TiSSe, ultrathin sheet, +3% biaxial strain in its plane; LDA; work function: 5.6 eV
WZrS4, ultrathin sheet, on the lattice of WMoS4; vdW-DF-cx; work function: 5.9 eV